BiAlO3 [P63/mmc], on the lattice of YAlO3; mBJ; calculated E_gap: 2.58 eV